Calculated properties

[PET-OMat-S (machine-learned potential)] tetragonal EuIrGe3 (I4mm): formation energy = -0.59 eV atom⁻¹
[PET-MAD-S 1.6 (machine-learned potential)] NbMoN2 (P-6m2): formation energy = -0.76 eV atom⁻¹